Calculated properties

With r²SCAN, we obtain for interstitial hydrogen near the interface between amorphous Al2O3 and bixbyite In2O3(001) (2.6 Å into the bixbyite In2O3 from interface 2, bonded to 1 O at charge +1, bonded to 1 In at charge -1, Fermi level at the VBM of bixbyite In2O3, against H2 molecules) (remark: one site in one model; not checked against measurements) an E_form(q = +1) of -2.02 eV, an E_form(q = 0) of 2.49 eV and an E_form(q = -1) of 4.02 eV. With r²SCAN, we obtain for As on Si's site near the interface of SiO2 on Si(001) (model 3) (1.6 Å into the amorphous SiO2 from interface 2, at a site bonded to 4 O, Fermi level at the VBM of Si, against grey As and Si) (remark: one site in one model; not converged with the cell's size; not checked against measurements) an E_form(q = +1) of 5.55 eV. With r²SCAN, we obtain for oxygen interstitial near the heterointerface of an amorphous HfO2 film on amorphous In2O3 (depth 3.4 Å in amorphous HfO2 measured from interface 2, bonds to 3 Hf and 1 O in the 0 charge state and to 3 Hf in the -2 state, Fermi energy at the VBM of a-In2O3, referenced to molecular O2) (remark: one site in one model; its depth differs with its charge; not checked against measurements) an E_form(q = -2) of 4.05 eV. Calculations on S-on-O substitution near the interface between an amorphous HfO2 overlayer and a MoS2 monolayer (1.2 Å into the amorphous HfO2 from interface 1, at a site bonded to 3 Hf, Fermi level at the VBM of monolayer MoS2, against orthorhombic S8 and O2 molecules) with HSE06+D3(BJ) (remark: one site in one model; includes a wider rearrangement of the stack; not converged with the cell's size; not checked against measurements) yield an E_form(q = +6) of -2.76 eV, an E_form(q = +4) of -2.24 eV and an E_form(q = +3) of -0.26 eV.